Simulation summary

According to r²SCAN, Sn₂Si₃C₄Ge (space group R3m, No. 160) (remark: doubtful: it includes the strain energy of another functional's geometry) has a heat of formation of 0.44 eV per atom.